Simulation summary

[r2SCAN+U] BaBiFeO6Sr (F-43m, cubic): energy above hull (E_hull) = 21 meV per atom, ρ_calc = 7.08 g/cm³, ΔH_f (incl. SOC) = -2.114 eV/atom
[r2SCAN with HSE06 band edges] 8H-zinc sulfide (P6_3mc, hexagonal), nitrogen atom occupying a sulfur lattice site, 2b site (1/3, 2/3, 0.22), under the growth conditions most favorable for the defect: formation energy ΔE_f with the Fermi level at the center of the bandgap = 1.49 eV
[r²SCAN] L12 ScPt3 (Pm-3m), neutral Pt vacancy, Pt-rich: E_f = 2.08 eV
[HSE] beta-NaFeO2-type zinc germanium nitride, (100) facet, ZnGeN2-terminated, with ZnGeN2 beneath, from the bulk band edges: CBM depth below vacuum = 3.38 eV
[r2SCAN with HSE06 band edges] KLYF (P2_1/c, monoclinic), zirconium atom occupying an yttrium lattice site: no. of unpaired e⁻ (charge +1) = 0.00, no. of unpaired e⁻ (charge 0) = 1, no. of unpaired e⁻ (charge -1) = 0.00
[r2SCAN with HSE06 band edges] phenacite-type germanium nitride, silicon atom occupying a nitrogen lattice site, lattice site 6h, frac. coords 0.33 0.3 0.25, host decomposition products as atomic reservoirs: formation energy ΔE_f with the Fermi level at the center of the bandgap = 5.76 eV
[r²SCAN] double perovskite IrNaNd2O6, (11-3) facet, O-terminated, with 2 O beneath: surface energy per unit area = 1.11 J/m2
[r2SCAN with HSE06 band edges] YAM (YAM), magnesium atom occupying an yttrium lattice site, at (0.34, 0.13, 0.94), Wyckoff 4e, for the growth condition that minimizes the defect's E_f (remark: further charges may be stable): formation energy ΔE_f with the Fermi level at the center of the bandgap = 0.71 eV
[r2SCAN with HSE06 band edges] CdP2 (Pna21), S on P's site, site 4a at 0.01 0.73 0.15: ZPL position for hole capture by a center of charge 0 = 1.41 eV, relaxation energy E_rel (hole capture, initial charge 0) = 0.50 eV, average phonon energy for hole capture in charge state 0 = 22 meV, lower bound on the Huang–Rhys factor S for hole capture in charge state 0 = 22.9, classical hole capture barrier from the configuration coordinate diagram (initial charge 0) = 0.42 eV, luminescence band maximum for radiative capture of a hole by the defect with charge 0 = 0.91 eV
[HSE] 1T-HfS2 (P-3m1), W on Hf's site: ZPL position for hole capture by a center of charge -1 = 1.11 eV, relaxation energy E_rel (hole capture, initial charge -1) = 0.40 eV, average phonon energy for hole capture in charge state -1 = 33 meV, lower bound on the Huang–Rhys factor S for hole capture in charge state -1 = 12.2, classical hole capture barrier from the configuration coordinate diagram (initial charge -1) = 0.31 eV, luminescence band maximum for radiative capture of a hole by the defect with charge -1 = 0.71 eV
[HSE] A-lanthanum oxide, defect pair of an aluminum atom occupying a lanthanum lattice site and a nitrogen atom occupying an oxygen lattice site (remark: Al_La–N_O(+5) may not be converged): spin magnetic moment in the +5 charge state = 0 μ_B
[HSE] Cd4Te5Zn (R3m, rhombohedral), tellurium vacancy defect, 3a position with (x, y, z) = (0, 0, 0.15) (remark: further charges may be stable): (2+/0) thermodynamic transition level above the valence band edge = 1.04 eV, (2+/0) thermodynamic transition level below the conduction band edge = 0.53 eV